According to LDA, HfZrV2S8 (P1) (remark: doubtful: it includes the strain energy of another functional's geometry) has a ΔE_mix vs. Pc HfVS4 and Pc ZrVS4 of 0.143 meV atom⁻¹.